{"formula": "wolfram (W)", "sg": "Im3̄m", "case": "random distribution of I on the W sublattice, 6.0 per 100 lattice sites", "xc": "r²SCAN on PBEsol geometries", "DOS at EF [states/(eV atom)]": 0.45}
{"formula": "copper (110) (clean starting surface, added nitrogen coverage 8.4 nm⁻²)", "case": "recoil ejection of N from the surface, kick along the outward normal to the N atom, which has 4 N-Cu bonds to the surface and is outermost, 0.72 nm² cell at 0 K", "xc": "RPBE on r²SCAN geometries", "remark": "the same calculation in r2SCAN missed its lab check on differences between elements' cohesive energies", "energy cost of removing a neutral nitrogen atom with all atomic positions fixed [eV]": 4.90}